Calculated properties

rock-salt CaTe (100) surface [Fm$\bar{3}$m] | r²SCAN+rVV10 | surface energy γ 0.46 J m-2
ordered NaIn$_{0.5}$Al$_{0.5}$Se$_2$ [I$\bar{4}$2m] | r²SCAN | cell volume per atom 24.3 Å³ per atom